Calculated properties

crystal & space group & system & method & volume per atom [Å^3/atom] \\
\hline
Ta$_{2}$Nb$_{2}$Ru$_{5}$Co & Cm & Cm-ordered, unlike-pair fraction 60% & r2SCAN & 15.0 \\
C2H6Mg & P21/c & - & r2SCAN+D3(BJ) & 8.3 \\